Simulation summary

According to HSE06, an In atom occupying a Hf lattice site in polar orthorhombic HfO₂ (space group Pca2₁) (charge +1, spin 1, about C1 symmetry, nucleus: Hf with 7 O at 2.04 to 2.21 Å, 2.18 Å from the atom with the most spin) (remark: a lower, rearranged state exists; the electron may be partly the host's own; the isotropic part lacks core polarization) has a principal ¹⁷⁷Hf hyperfine value (smallest in size) of -9.15 MHz, a principal ¹⁷⁷Hf hyperfine value (middle in size) of -9.79 MHz and a principal ¹⁷⁷Hf hyperfine value (largest in size) of -10.5 MHz.